{"formula": "gadolinium oxide Gd2O3", "sg": "C2/m, no. 12", "xc": "r2SCAN, with HSE06's ε∞", "highest vibration at Γ, with the longitudinal shift [cm⁻¹]": 620}
{"formula": "Sn2Ti5Cu7Na14O28", "sg": "P-1, no. 2", "xc": "r2SCAN+U, with HSE06's ε∞", "highest vibration at Γ, with the longitudinal shift [cm⁻¹]": 677, "static birefringence": 2.78}
{"formula": "Na3CaFe2P3O12", "sg": "C2/c, no. 15", "xc": "r2SCAN+U, with HSE06's ε∞", "highest vibration at Γ, with the longitudinal shift [cm⁻¹]": 1171, "polar coupling factor 1/ε∞ − 1/ε0": 0.281}
{"formula": "copper titanium tin oxide Cu2Ti2SnO8", "sg": "C2/m, no. 12", "xc": "r2SCAN+U, with HSE06's ε∞", "highest vibration at Γ, with the longitudinal shift [cm⁻¹]": 747, "static birefringence": 2.54}
{"formula": "FeCaSbO5", "sg": "C2/c, no. 15", "xc": "r2SCAN+U, with HSE06's ε∞", "highest vibration at Γ, with the longitudinal shift [cm⁻¹]": 817, "static birefringence": 1.15}
{"formula": "gadolinium titanium niobium oxide Gd9Ti6NbO28", "sg": "Pm, no. 6", "xc": "r2SCAN, with HSE06's ε∞", "highest vibration at Γ, with the longitudinal shift [cm⁻¹]": 806, "largest principal refractive index": 2.20}
{"formula": "infinite-layer CuCaO2", "xc": "r2SCAN+U, with HSE06's ε∞", "highest vibration at Γ, with the longitudinal shift [cm⁻¹]": 715, "static birefringence": 0.06}
{"formula": "yttrium chromium tungsten oxide YCrWO6", "sg": "P312, no. 149", "xc": "r2SCAN, with HSE06's ε∞", "highest vibration at Γ, with the longitudinal shift [cm⁻¹]": 805, "static birefringence": 0.2}
{"formula": "copper molybdenum oxide CuMo2O7", "sg": "P2/c, no. 13", "xc": "r2SCAN+U, with HSE06's ε∞", "highest vibration at Γ, with the longitudinal shift [cm⁻¹]": 1007, "width of negative permittivity between 770 and 1250 cm⁻¹ [cm⁻¹]": 35}
{"formula": "iron vanadium oxide FeVO4", "sg": "P-1, no. 2", "xc": "r2SCAN+U, with HSE06's ε∞", "highest vibration at Γ, with the longitudinal shift [cm⁻¹]": 892, "static birefringence": 1.88}
{"formula": "orthorhombic CuSrO2", "xc": "r2SCAN+U, with HSE06's ε∞", "highest vibration at Γ, with the longitudinal shift [cm⁻¹]": 647, "static birefringence": 0.58}
{"formula": "Cr4Ti5GeO18", "sg": "P1", "xc": "r2SCAN+U, with HSE06's ε∞", "highest vibration at Γ, with the longitudinal shift [cm⁻¹]": 857, "static birefringence": 1.92}